compound & system & theory & remark & ΔE relative to the polar Pca2_1 film [meV per formula unit] \\
\hline
polar orthorhombic (Pca21) Hf$_{0.5}$Zr$_{0.5}$O$_2$ with Ti on 6.25% of the cation sites & epitaxially strained to the (001) plane of the polar phase at +1% biaxial strain, in its own lowest-energy orientation, single Hf$_{15}$Zr$_{15}$Ti$_2$O$_{64}$ SQS & r2SCAN+rVV10 & not checked against measurements & -4.6 \\
Ba-doped polar orthorhombic HfO$_2$ (Pca2₁) with Ba on 3.12% of cation sites and charge-compensating vacancies on 1.56% of O sites & epitaxially strained to the (001) plane of the polar phase at +3% biaxial strain, in its own lowest-energy orientation, single Hf$_{31}$BaO$_{63}$ SQS & r2SCAN+rVV10 & not checked against measurements & -28.7 \\
monoclinic (P21/c) Hf0.5Zr0.5O2 with Ce on 6.25% of the cation sites & clamped to the polar phase's (001) plane at -1% biaxial strain, in its own lowest orientation, one quasi-random Hf15Zr15Ce2O64 cell & r2SCAN+rVV10 & not checked against measurements & -15.9 \\
orthorhombic antipolar Hf$_{0.5}$Zr$_{0.5}$O$_2$ (space group No. 61, Pbca) containing gadolinium on 6.25% of its cation sites and charge-balancing oxygen vacancies on 1.56% of its O sites & epitaxially strained to the (001) plane of the polar phase at +1% biaxial strain, in its own lowest-energy orientation, single Hf$_{15}$Zr$_{15}$Gd$_2$O$_{63}$ SQS & DFT (LDA) & not checked against measurements & -15.8 \\
tetragonal-phase HfO$_2$ with space group P42/nmc & lattice-matched to the polar phase's (011) plane under -1% biaxial strain, in its own preferred orientation by energy & DFT-PBEsol & the same calculation in r2SCAN+rVV10 missed its lab check; the tetragonal cell is distorted, and is tetragonal only on average & 57.2 \\
antipolar orthorhombic (Pbca) ZrO2 & clamped to the polar phase's (001) plane at 0% biaxial strain, in its own lowest orientation & r2SCAN+rVV10 & not checked against measurements & -13.2 \\
Sc-doped polar orthorhombic Hf$_{0.5}$Zr$_{0.5}$O$_2$ (Pca2₁) with Sc on 6.25% of cation sites and charge-compensating vacancies on 1.56% of O sites & epitaxially strained to the (111) plane of the polar phase at +2% biaxial strain, in its own lowest-energy orientation, single Hf$_{15}$Zr$_{15}$Sc$_2$O$_{63}$ SQS & DFT-r2SCAN & not checked against measurements & 0.0 \\
t-phase ZrO$_2$ (P42/nmc) with 3.12% Mg (cation-site basis) and 1.56% compensating O vacancies (O-site basis) & epitaxially strained to the (111) plane of the polar phase at 0% biaxial strain, in its own lowest-energy orientation, single Zr$_{31}$MgO$_{63}$ SQS & HSE06 on r2SCAN+rVV10 geometries & the same calculation in r2SCAN+rVV10 missed its lab check & 22.1 \\
monoclinic (P21/c) HfO2 with uncompensated vacancies on 1.56% of the O sites & clamped to the polar phase's (001) plane at +2% biaxial strain, in its own lowest orientation, Hf32O63 cell & r2SCAN+rVV10 & not checked against measurements & -70.4 \\
t-phase Hf$_{0.5}$Zr$_{0.5}$O$_2$ (P42/nmc) with 6.25% Y (cation-site basis) and 1.56% compensating O vacancies (O-site basis) & epitaxially strained to the (111) plane of the polar phase at +1% biaxial strain, in its own lowest-energy orientation, single Hf$_{15}$Zr$_{15}$Y$_2$O$_{63}$ SQS & HSE06 on r2SCAN+rVV10 geometries & the same calculation in r2SCAN+rVV10 missed its lab check; the tetragonal cell is distorted, and is tetragonal only on average & 17.5 \\
tetragonal P42/nmc ZrO$_2$ with Ce substituting 6.25% of the cations & epitaxially strained to the (111) plane of the polar phase at +3% biaxial strain, in its own lowest-energy orientation, single Zr$_{30}$Ce$_2$O$_{64}$ SQS & DFT-PBEsol & the same calculation in r2SCAN+rVV10 missed its lab check; the tetragonal cell is distorted, and is tetragonal only on average & -5.5 \\
t-phase ZrO$_2$ (P42/nmc) with 6.25% Sc (cation-site basis) and 1.56% compensating O vacancies (O-site basis) & epitaxially strained to the (001) plane of the polar phase at +1% biaxial strain, in its own lowest-energy orientation, single Zr$_{30}$Sc$_2$O$_{63}$ SQS & DFT-PBEsol & the same calculation in r2SCAN+rVV10 missed its lab check & 26.5 \\
orthorhombic antipolar HfO$_2$ (space group No. 61, Pbca) containing strontium on 3.12% of its cation sites and charge-balancing oxygen vacancies on 1.56% of its O sites & epitaxially strained to the (111) plane of the polar phase at 0% biaxial strain, in its own lowest-energy orientation, single Hf$_{31}$SrO$_{63}$ SQS & HSE06 on r2SCAN+rVV10 geometries & not checked against measurements & -15.2 \\
antipolar orthorhombic (Pbca) ZrO2 with Sr on 3.12% of the cation sites and compensating vacancies on 1.56% of the O sites & clamped to the polar phase's (001) plane at -1% biaxial strain, in its own lowest orientation, one quasi-random Zr31SrO63 cell & r2SCAN+rVV10 & not checked against measurements & -18.3 \\
Al-doped polar orthorhombic ZrO$_2$ (Pca2₁) with Al on 6.25% of cation sites and charge-compensating vacancies on 1.56% of O sites & epitaxially strained to the (111) plane of the polar phase at -1% biaxial strain, in its own lowest-energy orientation, single Zr$_{30}$Al$_2$O$_{63}$ SQS & DFT (LDA) & not checked against measurements; the polar phase is strongly distorted; the best-oriented polar phase is strongly distorted & 0.0 \\
t-phase HfO$_2$ (P42/nmc) with 3.12% Ca (cation-site basis) and 1.56% compensating O vacancies (O-site basis) & epitaxially strained to the (111) plane of the polar phase at 0% biaxial strain, in its own lowest-energy orientation, single Hf$_{31}$CaO$_{63}$ SQS & DFT-PBEsol & the same calculation in r2SCAN+rVV10 missed its lab check; the tetragonal cell is distorted, and is tetragonal only on average & 49.0 \\